Mn2FeO6, sheet by vdW-DF-cx (remark: not the ground state) -> E_vac − E_F 7.26 eV
ZrSnS2Se2, sheet by GGA-PBE -> E_vac − E_F 5.95 eV
TaSnS4, sheet, -0.75% uniaxial strain in its plane, at right angles to a shortest lattice vector by DFT-LDA -> E_vac − E_F 5.68 eV
TaS₂, 2D sheet by GGA-PBE -> E_vac − E_F 5.97 eV
ZrTi₃Te₄P₂, 2D sheet, biaxially strained in plane by +3% by PW91 -> E_vac − E_F 5.05 eV
MoReSe₄, 2D sheet, fixed MoReS₄ cell by GGA-PBEsol -> E_vac − E_F 4.28 eV
CdC₁₂, 2D sheet by GGA-PBE -> E_vac − E_F 4.24 eV
ZrSnSe₄, 2D sheet, biaxially strained in plane by -1.6% by GGA-PBEsol -> E_vac − E_F 5.73 eV
ZnAl₂S₄, 2D sheet by HSEsol (remark: doubtful) -> E_vac − E_F 3.30 eV
ZrTiS₂Se₂, 2D sheet, uniaxial strain ε_yy = +0.5%, y in-plane and ⊥ shortest lattice vector by PBE+rVV10L -> E_vac − E_F 5.47 eV
C, sheet, +3% biaxial strain in its plane by rSCAN (remark: doubtful) -> E_vac − E_F 4.58 eV
Ta2CTe2, sheet by GGA-PBE -> E_vac − E_F 4.24 eV
GeGaSbTe₄, 2D sheet by GGA-PBE (remark: doubtful) -> E_vac − E_F 4.98 eV
TaMoTe₄, 2D sheet by GGA-PBEsol -> E_vac − E_F 4.82 eV
NbS2, sheet by GGA-PBE -> E_vac − E_F 6.00 eV
TiVSe₂Te₂, 2D sheet, biaxially strained in plane by -2% by GGA-PBEsol (remark: doubtful) -> E_vac − E_F 4.58 eV